Relaxed structures from a DFT study of interstitial H in amorphous In-Mg oxide (In:Mg = 5:1)

They can include metastable forms and reference structures, such as a clean host or a free molecule. Learned potentials proposed many of the starting structures, and made any amorphous part.

A periodic cell (HIn50Mg10O85, charge +1), relaxed in r2SCAN:
146
Lattice="12.4123 0 0 0 12.4123 0 0 0 12.4123" pbc="T T T"
O 5.519 10.086 0.146
In 0.017 3.247 0.232
Mg 2.173 5.386 0.24
O 7.067 0.284 0.264
O 5.06 2.788 0.443
Mg 9.408 8.162 0.589
O 6.901 4.914 0.844
In 3.59 11.057 0.796
In 9.96 11.45 0.945
O 12.223 11.651 0.991
In 3.122 2.218 1.093
O 3.85 5.786 1.131
O 9.728 6.147 1.13
In 5.728 6.673 1.202
O 7.569 7.86 1.474
O 2.117 9.674 1.573
O 1.08 2.096 1.666
In 0.01 9.505 1.811
O 10.329 9.52 1.835
In 9.267 2.927 1.907
O 11.242 3.626 1.931
In 11.616 5.849 1.941
O 1.274 5.044 2.117
In 6.346 9.525 2.066
O 8.055 10.777 2.05
O 2.972 0.283 2.34
In 5.795 3.699 2.326
In 7.431 0.296 2.378
O 9.669 0.648 2.447
O 7.359 2.323 2.4
In 0.897 0.183 2.55
Mg 8.327 6.084 2.577
O 4.665 10.648 2.569
O 3.686 3.415 2.825
O 12.172 7.656 2.786
O 4.859 7.909 2.783
In 3.102 5.699 3.027
O 6.369 5.629 3.257
In 3.209 9.095 3.281
In 0.52 3.417 3.367
In 9.052 9.226 3.452
O 8.901 4.364 3.588
O 9.29 7.24 3.926
O 0.204 11.011 3.857
O 12.262 1.449 4
In 4.243 12.108 3.96
O 2.151 7.455 4.098
O 6.981 9.224 4.13
O 11.724 5.078 4.18
In 10.733 12.287 4.176
O 6.413 12.308 4.287
Mg 5.992 7.456 4.413
O 5.794 3.055 4.63
In 0.006 6.982 4.726
O 9.529 10.728 4.804
O 3.74 5.348 4.931
O 3.174 10.512 4.857
In 3.703 3.216 4.995
In 7.204 4.487 5.05
O 3.808 1.121 5.29
O 1.492 3.332 5.286
In 10.163 4.12 5.271
In 7.377 10.677 5.638
In 6.637 1.47 5.743
O 7.072 6.431 5.712
O 8.377 2.735 5.813
In 1.324 10.738 5.762
In 2.998 7.035 6.023
In 9.057 7.248 6.004
In 0.218 1.754 6.136
O 4.883 8.011 6.094
O 11.212 8.053 6.101
O 10.986 0.246 6.169
O 1.009 6.291 6.61
O 8.548 9.127 6.556
O 11.028 2.959 6.726
Mg 10.296 10.076 6.748
O 7.913 0.036 6.788
O 1.418 0.192 6.831
O 9.516 5.409 6.785
O 2.174 8.903 6.816
In 9.489 1.375 7.179
O 3.534 3.129 7.162
O 12.256 10.298 7.229
In 3.454 0.927 7.341
In 1.842 4.4 7.293
In 5.795 6.447 7.404
In 4.262 9.584 7.414
O 6.234 10.405 7.465
O 5.621 1.286 7.577
O 6.536 4.416 7.565
In 0.327 8.209 7.554
O 3.735 5.899 7.665
O 3.406 11.346 8.099
O 0.807 2.684 8.174
Mg 7.79 9.244 8.345
O 7.494 7.128 8.447
In 8.448 4.752 8.453
In 0.165 11.929 8.541
Mg 6.596 12.181 8.491
In 5.191 3.129 8.621
O 10.869 0.735 8.802
O 9.682 9.971 8.79
O 9.119 2.783 8.883
In 11.265 2.898 9.065
O 4.197 8.215 9.119
O 1.73 4.874 9.385
O 3.68 1.703 9.486
O 0.061 7.965 9.589
In 3.471 6.24 9.72
O 10.839 4.898 9.751
O 8.067 0.025 9.866
Mg 9.88 11.727 9.881
O 1.393 0.294 10.096
In 1.867 2.559 10.078
O 4.721 4.648 10.052
In 3.335 11.963 10.11
O 6.975 9.3 10.179
O 5.456 11.827 10.243
In 0.178 5.95 10.269
O 11.83 10.919 10.308
O 6.525 2.528 10.36
O 7.931 5.15 10.498
In 7.512 7.257 10.544
In 10.693 9.112 10.459
Mg 8.406 1.901 10.551
In 4.961 9.039 10.845
O 12.247 2.236 10.898
O 9.527 7.428 11.132
O 2.101 6.845 11.242
O 3.013 10.077 11.219
In 1.386 8.832 11.27
Mg 12.281 0.093 11.446
In 7.294 11.046 11.359
In 6.135 4.279 11.483
O 5.627 7.093 11.507
In 5.511 1.143 11.565
O 10.262 0.469 11.743
In 9.757 5.138 11.651
O 9.265 10.254 11.755
H 10.154 1.412 11.999
O 2.131 3.489 12
O 3.557 0.45 12.144
O 9.391 3.057 12.164
O 12.145 5.327 12.227
O 12.046 8.681 12.248

A periodic cell (HIn50Mg10O85, charge +1), relaxed in HSE06:
146
Lattice="12.4123 0 0 0 12.4123 0 0 0 12.4123" pbc="T T T"
In 0.063 3.255 0.235
Mg 2.141 5.395 0.238
O 5.514 10.073 0.154
O 7.045 0.25 0.291
O 5.056 2.774 0.44
Mg 9.38 8.155 0.589
O 6.858 4.915 0.806
In 3.595 11.053 0.802
In 9.968 11.436 0.951
O 12.218 11.637 1.007
In 3.125 2.208 1.1
O 3.812 5.842 1.144
O 9.749 6.121 1.104
In 5.718 6.673 1.205
O 7.566 7.852 1.49
O 2.119 9.701 1.61
O 1.088 2.091 1.672
In 0.019 9.477 1.763
O 10.338 9.5 1.826
In 9.283 2.916 1.909
O 11.245 3.624 1.901
In 11.64 5.834 1.922
In 6.354 9.531 2.072
O 8.067 10.773 2.066
O 1.283 5.008 2.177
O 2.969 0.282 2.342
In 5.807 3.682 2.295
In 7.446 0.292 2.392
O 7.379 2.321 2.393
O 9.676 0.628 2.463
In 0.901 0.177 2.552
Mg 8.345 6.095 2.578
O 4.677 10.661 2.568
O 3.722 3.406 2.817
O 12.19 7.636 2.764
O 4.893 7.934 2.789
In 3.098 5.676 3.033
O 6.382 5.607 3.228
In 3.224 9.095 3.281
In 0.5 3.406 3.378
In 9.062 9.241 3.451
O 8.919 4.361 3.591
O 9.277 7.26 3.928
O 0.206 11.049 3.89
O 12.263 1.452 3.998
In 4.24 12.109 3.958
O 2.169 7.455 4.091
O 7.001 9.249 4.142
O 11.71 5.074 4.186
In 10.753 12.276 4.187
O 6.415 12.327 4.29
Mg 6.017 7.484 4.415
O 5.794 3.045 4.638
In 0.024 6.97 4.706
O 3.154 10.522 4.831
O 9.546 10.721 4.816
O 3.726 5.334 4.927
In 3.704 3.209 4.99
In 7.202 4.478 4.986
O 3.793 1.116 5.286
O 1.485 3.321 5.29
In 10.157 4.147 5.298
In 7.398 10.687 5.65
O 7.075 6.402 5.694
In 6.641 1.48 5.754
O 8.364 2.769 5.837
In 1.329 10.752 5.769
In 3.009 7.038 6.01
In 9.052 7.247 5.996
In 0.211 1.76 6.137
O 4.888 8.014 6.099
O 11.237 8.034 6.088
O 10.98 0.283 6.162
O 1.03 6.29 6.587
O 8.555 9.116 6.563
O 11.026 2.97 6.726
O 7.917 0.058 6.786
O 1.405 0.199 6.846
O 9.515 5.431 6.818
O 2.182 8.904 6.81
Mg 10.306 10.04 6.758
In 9.495 1.393 7.173
O 3.517 3.131 7.153
O 12.263 10.297 7.229
In 3.45 0.921 7.331
In 1.831 4.397 7.288
In 5.794 6.433 7.374
In 4.272 9.574 7.441
In 0.343 8.202 7.535
O 6.24 10.413 7.455
O 5.612 1.293 7.571
O 6.499 4.413 7.589
O 3.749 5.92 7.653
O 3.432 11.349 8.1
O 0.786 2.704 8.193
Mg 7.777 9.25 8.343
In 8.397 4.722 8.422
O 7.444 7.149 8.438
In 0.145 11.933 8.542
Mg 6.584 12.19 8.495
In 5.155 3.123 8.62
O 10.861 0.747 8.799
O 9.674 9.963 8.798
O 9.126 2.798 8.885
In 11.263 2.895 9.092
O 4.161 8.239 9.149
O 1.721 4.902 9.361
O 3.645 1.696 9.455
O 0.061 7.953 9.565
In 3.464 6.239 9.694
O 8.061 0.031 9.875
O 10.878 4.867 9.867
Mg 9.872 11.733 9.877
O 4.698 4.646 10.045
O 1.387 0.273 10.094
In 1.854 2.541 10.078
In 3.338 11.967 10.11
O 6.959 9.31 10.18
In 0.194 5.956 10.296
O 11.8 10.931 10.294
O 5.454 11.847 10.252
O 6.5 2.521 10.364
Mg 8.383 1.914 10.533
O 7.91 5.155 10.461
In 7.501 7.266 10.52
In 10.682 9.12 10.464
O 12.252 2.232 10.92
In 4.959 9.028 10.865
O 9.5 7.44 11.133
O 2.133 6.861 11.216
In 1.407 8.822 11.203
O 3.01 10.084 11.225
Mg 12.272 0.082 11.447
In 7.291 11.047 11.355
In 6.106 4.276 11.46
O 5.649 7.105 11.518
In 5.521 1.13 11.591
In 9.682 5.114 11.645
O 10.262 0.46 11.76
O 9.254 10.257 11.766
H 10.131 1.397 12.003
O 2.157 3.468 11.993
O 3.568 0.437 12.149
O 9.344 3.052 12.169
O 12.084 8.703 12.201
O 12.336 5.352 12.282

A periodic cell (HIn50Mg10O85, charge +1), relaxed in r2SCAN:
146
Lattice="12.4123 0 0 0 12.4123 0 0 0 12.4123" pbc="T T T"
In 11.457 2.333 0.109
Mg 2.175 5.309 0.196
O 5.536 10.136 0.168
O 7.166 0.33 0.287
O 5.069 2.77 0.514
Mg 9.375 7.936 0.76
In 3.582 11.027 0.832
O 6.943 4.792 0.911
In 10.13 11.405 0.896
In 3.01 2.231 1.02
O 12.385 11.321 1.043
O 3.801 5.81 1.164
O 9.559 5.884 1.225
In 5.704 6.62 1.3
O 0.854 1.867 1.378
O 7.546 7.82 1.554
In 8.895 3.613 1.689
O 10.363 9.403 1.75
O 2.155 9.684 1.718
O 11.054 3.474 1.849
In 11.585 5.622 1.86
In 0.079 9.332 1.918
O 1.237 4.911 2.035
O 8.069 10.733 1.968
In 6.337 9.542 2.082
O 2.983 0.345 2.383
In 7.646 0.329 2.379
O 9.834 0.407 2.426
O 7.433 2.356 2.413
In 5.743 3.629 2.422
In 0.947 0.05 2.537
O 4.667 10.67 2.595
O 12.158 7.443 2.695
O 3.599 3.364 2.815
Mg 8.225 6.232 2.786
O 4.883 7.973 2.795
In 2.992 5.639 3.026
In 0.457 3.24 3.165
O 6.257 5.661 3.265
In 3.25 9.105 3.38
In 9.053 9.334 3.406
O 8.755 4.522 3.69
O 9.33 7.372 3.922
O 0.224 10.906 3.9
O 12.344 1.331 3.976
In 4.292 12.125 3.963
O 11.7 4.918 4.083
O 2.117 7.452 4.093
O 6.987 9.258 4.157
In 10.795 12.222 4.186
O 6.49 12.325 4.253
Mg 5.95 7.521 4.439
O 5.783 3.1 4.632
In 12.403 6.83 4.663
O 9.495 10.757 4.826
O 3.636 5.311 4.93
O 3.226 10.54 4.945
In 3.666 3.176 4.965
O 1.472 3.257 5.181
In 10.118 4.056 5.208
In 7.168 4.516 5.227
O 3.978 1.105 5.354
In 6.603 1.453 5.732
O 7.069 6.532 5.702
In 7.365 10.672 5.675
O 8.367 2.674 5.785
In 1.329 10.689 5.793
In 2.986 7.028 6.024
In 9.095 7.324 5.987
O 11.248 7.95 6.007
In 0.239 1.723 6.11
O 4.844 8.068 6.089
O 10.973 0.175 6.203
O 1.009 6.226 6.558
O 8.618 9.19 6.648
O 11.012 2.909 6.664
O 9.417 5.394 6.656
O 7.908 0.007 6.84
O 1.438 0.167 6.829
Mg 10.26 10.364 6.804
O 2.142 8.872 6.857
O 3.559 3.147 7.128
In 9.473 1.355 7.175
In 1.834 4.352 7.191
O 12.239 10.284 7.257
In 3.465 0.941 7.377
In 5.83 6.519 7.422
In 4.232 9.615 7.443
O 6.595 4.461 7.523
In 0.254 8.155 7.503
O 6.217 10.42 7.516
O 5.654 1.328 7.614
O 3.81 5.948 7.648
O 0.818 2.658 8.095
O 3.354 11.358 8.181
Mg 7.801 9.306 8.399
In 8.53 4.821 8.463
O 7.51 7.196 8.489
Mg 6.617 12.237 8.542
In 5.207 3.173 8.613
In 0.242 11.92 8.574
O 10.942 0.708 8.846
O 9.119 2.784 8.829
O 9.747 10.15 8.843
In 11.259 2.947 8.939
O 4.165 8.269 9.177
O 1.794 4.862 9.269
O 3.626 1.726 9.448
O 10.669 5.048 9.485
O 12.35 7.786 9.512
In 3.46 6.246 9.688
O 8.091 0.143 9.932
O 4.838 4.759 9.985
Mg 9.888 11.879 10.029
In 1.839 2.656 10.112
O 1.324 0.401 10.211
In 0.167 5.723 10.181
O 7.002 9.338 10.248
In 3.341 12.041 10.167
O 12.387 10.457 10.318
O 5.483 11.884 10.281
O 6.487 2.562 10.391
In 10.658 9.085 10.394
Mg 8.39 2.031 10.538
O 7.908 5.184 10.514
In 7.455 7.267 10.588
O 12.26 3.125 10.77
In 1.369 8.837 10.903
In 4.951 9.069 10.902
O 2.067 6.829 11.168
O 9.468 7.515 11.241
O 2.991 10.111 11.258
In 7.326 11.096 11.396
In 6.077 4.284 11.533
In 9.825 5.255 11.5
O 5.628 7.121 11.614
O 9.432 10.495 11.575
Mg 0.186 11.97 11.592
In 5.552 1.152 11.656
O 10.841 0.454 11.793
O 2.432 3.525 11.902
O 9.416 3.163 12.028
O 11.874 5.8 12.13
O 3.573 0.427 12.183
H 12.087 7.481 12.278
O 12.169 8.477 12.25

A periodic cell (HIn50Mg10O85, charge +1), relaxed in HSE06:
146
Lattice="12.4123 0 0 0 12.4123 0 0 0 12.4123" pbc="T T T"
In 11.46 2.332 0.111
Mg 2.195 5.297 0.193
O 5.521 10.12 0.172
O 7.13 0.298 0.309
O 5.06 2.767 0.508
Mg 9.362 7.929 0.771
In 3.579 11.021 0.827
O 6.922 4.792 0.89
In 10.14 11.399 0.901
In 3.005 2.22 1.02
O 12.388 11.313 1.053
O 3.79 5.845 1.181
O 9.564 5.877 1.226
In 5.709 6.615 1.317
O 0.851 1.868 1.395
O 7.541 7.82 1.578
In 8.9 3.636 1.683
O 2.151 9.678 1.717
O 11.053 3.481 1.835
In 11.595 5.622 1.847
O 10.363 9.398 1.75
In 0.08 9.316 1.895
O 1.234 4.899 2.043
O 8.059 10.729 1.985
In 6.333 9.549 2.088
O 2.971 0.337 2.378
In 7.65 0.33 2.384
O 9.828 0.362 2.448
O 7.451 2.361 2.384
In 5.748 3.611 2.403
In 0.943 0.051 2.542
O 4.664 10.676 2.587
O 12.168 7.434 2.692
O 3.617 3.356 2.804
Mg 8.23 6.241 2.803
O 4.907 7.984 2.811
In 2.985 5.62 3.026
In 0.435 3.235 3.167
O 6.264 5.633 3.256
In 3.251 9.097 3.363
In 9.045 9.351 3.404
O 8.765 4.527 3.698
O 9.309 7.4 3.931
O 0.226 10.93 3.917
O 12.333 1.33 3.976
In 4.28 12.121 3.957
O 11.695 4.918 4.086
O 2.136 7.442 4.089
O 6.99 9.29 4.176
In 10.807 12.202 4.197
O 6.481 12.35 4.252
Mg 5.97 7.562 4.458
O 5.778 3.088 4.628
In 0.02 6.815 4.653
O 9.503 10.747 4.838
O 3.615 5.293 4.924
O 3.194 10.54 4.899
In 3.66 3.166 4.956
O 1.465 3.242 5.175
In 10.113 4.087 5.231
In 7.15 4.516 5.186
O 3.934 1.097 5.342
In 6.611 1.463 5.733
O 7.077 6.518 5.692
In 7.383 10.679 5.694
O 8.353 2.701 5.798
In 1.336 10.697 5.798
In 3.004 7.024 6.017
In 9.11 7.335 5.985
O 11.279 7.911 5.999
In 0.232 1.719 6.105
O 4.851 8.072 6.108
O 10.961 0.187 6.201
O 1.041 6.219 6.546
O 11.005 2.906 6.65
O 9.434 5.422 6.684
O 8.633 9.186 6.666
O 7.908 0.027 6.837
O 1.424 0.165 6.846
O 2.15 8.872 6.85
Mg 10.261 10.375 6.825
O 3.55 3.152 7.117
In 9.476 1.368 7.163
In 1.822 4.339 7.181
O 12.245 10.284 7.254
In 3.463 0.941 7.368
In 5.848 6.51 7.409
O 6.595 4.464 7.535
In 0.27 8.156 7.487
In 4.246 9.599 7.482
O 6.226 10.425 7.517
O 5.646 1.342 7.599
O 3.839 5.968 7.646
O 0.803 2.667 8.088
O 3.391 11.364 8.175
Mg 7.79 9.313 8.406
In 8.525 4.8 8.451
O 7.475 7.223 8.496
Mg 6.608 12.254 8.543
In 5.19 3.178 8.605
In 0.228 11.917 8.58
O 10.939 0.704 8.845
O 9.132 2.785 8.821
In 11.265 2.941 8.944
O 9.744 10.159 8.858
O 4.137 8.276 9.212
O 1.78 4.866 9.254
O 3.601 1.726 9.423
O 10.697 5.033 9.499
O 12.365 7.798 9.492
In 3.45 6.235 9.668
O 8.085 0.156 9.944
O 4.818 4.747 9.993
Mg 9.879 11.89 10.035
In 1.832 2.648 10.111
O 1.329 0.373 10.204
In 0.175 5.749 10.172
In 3.348 12.041 10.162
O 6.991 9.344 10.26
O 12.381 10.447 10.325
O 5.484 11.915 10.286
O 6.48 2.567 10.395
In 10.653 9.103 10.403
Mg 8.385 2.049 10.523
O 7.927 5.196 10.491
In 7.465 7.274 10.581
O 12.262 3.072 10.768
In 1.375 8.834 10.894
In 4.951 9.039 10.928
O 2.071 6.823 11.15
O 9.466 7.531 11.247
O 2.987 10.106 11.255
In 7.317 11.104 11.389
In 6.079 4.288 11.517
In 9.833 5.255 11.488
O 5.664 7.118 11.632
O 9.426 10.515 11.582
Mg 0.184 11.96 11.593
In 5.556 1.155 11.669
O 10.852 0.453 11.819
O 2.422 3.507 11.905
O 9.419 3.177 12.027
O 11.871 5.8 12.117
O 3.579 0.417 12.182
O 12.185 8.465 12.241
H 12.091 7.475 12.265

A periodic cell (HIn50Mg10O85, charge +1), relaxed in r2SCAN:
146
Lattice="12.4123 0 0 0 12.4123 0 0 0 12.4123" pbc="T T T"
In 11.468 2.309 0.074
Mg 2.156 5.303 0.183
O 5.524 10.112 0.154
O 7.143 0.3 0.285
O 5.059 2.738 0.491
Mg 9.155 8.596 0.479
In 3.582 11.011 0.814
O 6.864 4.8 0.868
In 10.186 11.457 0.898
In 3.009 2.219 0.994
O 0.013 11.317 1.017
O 3.774 5.833 1.145
O 9.524 5.625 1.22
O 0.871 1.827 1.337
In 5.694 6.616 1.266
O 7.567 7.85 1.454
In 8.945 3.545 1.699
O 2.166 9.66 1.703
O 11.096 3.397 1.846
In 11.551 5.603 1.839
O 10.403 9.488 1.788
In 0.095 9.309 1.892
O 8.076 10.686 1.935
O 1.222 4.893 2.016
In 6.328 9.524 2.086
O 3.005 0.335 2.366
In 7.638 0.297 2.365
O 9.82 0.416 2.433
O 7.433 2.334 2.376
In 5.752 3.624 2.385
In 0.973 0.032 2.526
O 4.667 10.656 2.582
Mg 8.275 6.234 2.677
O 12.152 7.421 2.664
O 3.606 3.361 2.786
O 4.899 7.961 2.78
In 2.977 5.619 3.002
In 0.459 3.219 3.14
O 6.299 5.673 3.235
In 3.259 9.085 3.369
In 9.078 9.295 3.409
O 8.762 4.506 3.691
O 9.328 7.335 3.907
O 0.238 10.89 3.884
In 4.3 12.109 3.95
O 12.361 1.304 3.959
O 11.698 4.899 4.062
O 2.115 7.436 4.069
O 7.005 9.23 4.148
In 10.81 12.196 4.174
O 6.502 12.302 4.237
Mg 5.972 7.483 4.416
O 5.792 3.085 4.597
In 12.402 6.809 4.63
O 9.5 10.74 4.815
In 3.676 3.166 4.938
O 3.657 5.301 4.898
O 3.236 10.523 4.931
O 1.482 3.243 5.155
In 10.122 4.048 5.203
In 7.174 4.51 5.173
O 3.993 1.095 5.333
In 6.611 1.44 5.712
O 7.077 6.511 5.702
In 7.376 10.646 5.667
O 8.37 2.65 5.772
In 1.333 10.667 5.776
In 2.991 7.009 5.995
In 9.099 7.3 5.974
O 11.254 7.932 5.976
In 0.25 1.711 6.088
O 4.849 8.045 6.065
O 10.984 0.152 6.191
O 1.014 6.205 6.526
O 11.018 2.888 6.647
O 9.447 5.384 6.668
O 8.636 9.168 6.65
O 1.444 0.148 6.805
O 2.144 8.853 6.828
Mg 10.262 10.359 6.794
O 7.918 12.392 6.834
In 9.479 1.337 7.149
O 3.565 3.127 7.102
In 1.842 4.336 7.172
O 12.239 10.26 7.244
In 3.472 0.921 7.352
In 5.826 6.483 7.402
In 4.236 9.591 7.417
O 6.602 4.434 7.501
In 0.262 8.124 7.468
O 6.224 10.393 7.505
O 5.662 1.299 7.592
O 3.8 5.93 7.627
O 0.824 2.64 8.072
O 3.362 11.338 8.153
Mg 7.79 9.275 8.393
In 8.533 4.787 8.45
O 7.49 7.181 8.476
In 0.245 11.906 8.545
Mg 6.63 12.214 8.526
In 5.216 3.147 8.582
O 10.944 0.685 8.83
O 9.119 2.749 8.809
In 11.259 2.926 8.922
O 9.739 10.143 8.859
O 1.785 4.848 9.248
O 4.14 8.259 9.158
O 3.634 1.704 9.424
O 10.653 5.018 9.496
O 12.35 7.754 9.478
In 3.453 6.229 9.67
O 4.828 4.733 9.944
O 8.108 0.099 9.951
Mg 9.91 11.851 10.021
In 1.854 2.644 10.086
In 3.342 12.017 10.139
O 1.33 0.382 10.177
In 0.153 5.687 10.176
In 10.691 9.022 10.326
O 7.002 9.311 10.251
O 12.382 10.435 10.291
O 5.486 11.864 10.258
O 6.488 2.531 10.367
Mg 8.397 2.011 10.528
O 7.899 5.148 10.495
In 7.433 7.22 10.569
O 12.275 3.094 10.744
In 1.37 8.811 10.884
In 4.939 9.049 10.882
O 2.058 6.811 11.146
O 9.445 7.514 11.234
O 2.981 10.096 11.239
In 7.299 11.08 11.387
In 6.048 4.254 11.501
In 9.794 5.254 11.523
In 5.543 1.132 11.635
O 5.592 7.099 11.573
Mg 0.221 11.941 11.564
O 10.846 0.394 11.75
O 9.388 10.331 11.695
O 2.438 3.523 11.877
O 9.435 3.096 12.002
O 11.865 5.797 12.12
O 3.564 0.403 12.154
O 12.151 8.477 12.219
H 12.043 7.482 12.267

A periodic cell (HIn50Mg10O85, charge +1), relaxed in HSE06:
146
Lattice="12.4123 0 0 0 12.4123 0 0 0 12.4123" pbc="T T T"
In 11.474 2.303 0.073
Mg 2.177 5.29 0.179
O 5.509 10.099 0.157
O 7.109 0.27 0.307
O 5.05 2.731 0.486
Mg 9.134 8.618 0.482
In 3.58 11.005 0.809
O 6.831 4.804 0.85
In 10.2 11.452 0.903
In 3.006 2.208 0.994
O 0.017 11.311 1.026
O 9.53 5.611 1.22
O 3.763 5.867 1.161
In 5.697 6.615 1.279
O 0.871 1.827 1.353
O 7.563 7.858 1.47
In 8.962 3.551 1.702
O 2.16 9.659 1.704
O 11.101 3.396 1.833
In 11.562 5.602 1.826
O 10.404 9.488 1.789
In 0.093 9.293 1.869
O 1.221 4.881 2.021
O 8.066 10.681 1.953
In 6.323 9.532 2.093
O 2.994 0.327 2.362
In 7.641 0.296 2.369
O 7.449 2.34 2.35
In 5.757 3.611 2.365
In 0.97 0.032 2.531
O 9.814 0.375 2.451
O 4.662 10.662 2.575
Mg 8.285 6.241 2.68
O 12.16 7.412 2.661
O 3.624 3.356 2.776
O 4.918 7.972 2.794
In 2.97 5.602 3.001
In 0.442 3.212 3.142
O 6.311 5.657 3.228
In 3.259 9.079 3.353
In 9.067 9.312 3.406
O 8.779 4.508 3.7
O 9.301 7.362 3.915
O 0.238 10.914 3.902
In 4.289 12.106 3.944
O 12.351 1.303 3.958
O 11.696 4.898 4.064
O 2.133 7.428 4.066
O 7.004 9.261 4.167
In 10.82 12.178 4.183
O 6.493 12.328 4.233
Mg 5.994 7.511 4.429
O 5.789 3.079 4.593
In 0.018 6.794 4.62
O 9.506 10.731 4.826
In 3.673 3.158 4.929
O 3.634 5.285 4.891
O 3.204 10.525 4.887
O 1.476 3.227 5.149
In 7.165 4.512 5.129
In 10.122 4.08 5.227
O 3.957 1.089 5.322
In 6.618 1.451 5.711
O 7.083 6.495 5.698
In 7.393 10.651 5.686
O 8.357 2.674 5.784
In 1.34 10.675 5.78
In 3.008 7.005 5.989
In 9.11 7.309 5.972
O 11.281 7.891 5.968
In 0.243 1.707 6.084
O 4.855 8.047 6.083
O 10.971 0.164 6.188
O 1.045 6.198 6.516
O 11.012 2.886 6.635
O 9.457 5.409 6.694
O 8.652 9.165 6.669
O 1.432 0.146 6.819
O 2.15 8.853 6.821
Mg 10.263 10.373 6.813
O 7.916 12.41 6.83
In 9.48 1.35 7.137
O 3.557 3.133 7.092
In 1.83 4.324 7.162
O 12.243 10.26 7.239
In 3.471 0.921 7.342
In 5.842 6.473 7.393
O 6.601 4.436 7.526
In 0.275 8.125 7.451
In 4.249 9.575 7.454
O 6.232 10.397 7.506
O 5.655 1.314 7.578
O 3.827 5.947 7.625
O 0.809 2.649 8.066
O 3.398 11.344 8.147
In 8.53 4.764 8.443
Mg 7.78 9.283 8.4
O 7.453 7.211 8.485
Mg 6.621 12.23 8.526
In 5.2 3.151 8.576
In 0.234 11.902 8.55
O 10.943 0.679 8.826
O 9.133 2.747 8.803
In 11.264 2.918 8.927
O 9.74 10.153 8.877
O 1.767 4.853 9.233
O 4.111 8.266 9.191
O 3.608 1.704 9.399
O 10.675 5 9.513
O 12.356 7.765 9.459
In 3.441 6.218 9.649
O 8.104 0.111 9.965
O 4.802 4.72 9.955
Mg 9.902 11.864 10.025
In 1.848 2.639 10.084
In 3.35 12.017 10.134
O 1.336 0.352 10.169
In 0.154 5.711 10.168
In 10.69 9.035 10.332
O 6.991 9.32 10.263
O 12.38 10.422 10.297
O 5.487 11.894 10.261
O 6.481 2.535 10.372
Mg 8.393 2.027 10.518
O 7.916 5.16 10.477
In 7.443 7.228 10.563
O 12.278 3.041 10.741
In 1.378 8.807 10.876
In 4.94 9.024 10.905
O 2.058 6.804 11.127
O 9.442 7.534 11.237
O 2.978 10.091 11.237
In 7.289 11.088 11.38
In 6.047 4.257 11.486
In 9.797 5.251 11.519
In 5.548 1.134 11.649
O 5.627 7.101 11.589
Mg 0.223 11.928 11.563
O 9.378 10.346 11.708
O 10.858 0.39 11.769
O 2.428 3.505 11.879
O 9.441 3.101 12.004
O 11.858 5.796 12.108
O 3.57 0.392 12.154
O 12.171 8.464 12.211
H 12.053 7.476 12.256
